Task: estimate the r2SCAN ΔSCF on r2SCAN+rVV10 geometries result for a W atom (bonded to 6 Cl, and to O of the surface) of intact adsorbed WCl6 on non-crystalline HfO₂ carrying 6.7 OH per nm² of surface (coverage 0.84 per nm²) (remark: not checked against measurements; one small patch, and a learned potential made the glass; at best metastable, as a reacted form is lower; a bond of the surface opens; less sure, as electrons probably drifted into a level that the hole pulls down; less sure for a transition metal in a compound).
Answer: ΔBE(W 4f7/2) vs. gas-phase WCl₆ (reference W bonded to 6 Cl) -3.13 eV and final-state term of ΔBE(W 4f7/2) vs. gas-phase WCl₆ (reference W bonded to 6 Cl) -1.18 eV

Task: estimate the r2SCAN+rVV10 result for the band of the C-H stretch of CH3 bonded to N (the lower in wavenumber of 2 such; 4 modes per cell) at the reacting site after the step O-SiMe3* + Sn(NMe2)4 → O-Sn(NMe2)3* + SiMe3(NMe2) (earlier: SiMe3(NMe2) binds at O-H and loses NMe2 as HNMe2) on α-cristobalite SiO2(101) with 4.9 single silanols per nm² (1.6 nm² cell) (remark: such values missed their lab check in r2SCAN+rVV10; the product may have lower forms).
Answer: harmonic wave number of the lowest-energy mode in the band 2931 cm^-1 and ω_harm (highest mode of the band) 2949 cm^-1